amorphous InGaZnO4, In atom (neighbours O at 2.01, 2.07, 2.12, 2.18 and 2.44 Å; nearest metal Zn at 3.00 Å; 4.78 Å from the defect) at an O vacancy (charge +1; the missing O was bonded to 2 In and 1 Zn; nearest metals In at 1.9 Å, In at 2.2 Å, Zn at 2.5 Å, Ga at 3.4 Å and Ga at 3.6 Å); HSE06 on r2SCAN geometries (remark: not checked against measurements; a learned potential made the glass; this method's Ga and In couplings were 30 to 70% too small in two measured radicals; the isotropic part lacks core polarization; this form is never the stable one in HSE06); isotropic hyperfine constant A_iso of ¹¹⁵In: 34.8 MHz; smallest-magnitude eigenvalue of the In-115 hyperfine matrix: 34.2 MHz; A_mid(¹¹⁵In) (hyperfine principal value of intermediate magnitude): 34.5 MHz; ¹¹⁵In hyperfine coupling tensor principal component (largest in magnitude): 35.8 MHz